Formula & Symmetry & Functional & Result \\
\hline
TiV$_3$N$_4$ & No. 221 & r2SCAN meta-GGA & magnetic moment per atom 0.00 μB/atom \\
Mg2IrO4 & I4/mmm & r2SCAN meta-GGA & mass density 6.99 g cm⁻³; signed distance to the hull of all other phases (positive above) 214 meV atom⁻¹; crystal binding energy relative to isolated atoms 5.02 eV atom⁻¹; density of states at the Fermi level 0.33 per eV per atom \\